Calculated properties

Within PBEsol, Cd substituting for In (site 1 of 4) in In4As3Sb (R3m) (25% Cd) is found to have a length of lattice vector a of 4.299 Å, a c of 43.94 Å, a mean distance between the dopant and its 4 nearest neighbours of 2.754 Å and a change in average atomic volume of -1.696 %.
Within PBEsol, a neutral germanium-site vacancy (VGe) (site 2 of 5) in CGe5Si2 (P3m1, #156) (32-atom simulation cell, with respect to the elemental phases) is found to have an E_form of 1.5 eV.
Within r2SCAN+SOC, LiAuAsCl (Pmmn) is found to have a calculated band gap of 0.0 eV.
Within PBEsol, the (010) surface of Ta2O5 (Pmmn) (13.0 Å film) is found to have an E_vac − E_CBM of 4.7 eV. In experiments on Ta2O5 (phase not stated), the electron affinity is 3.2 eV.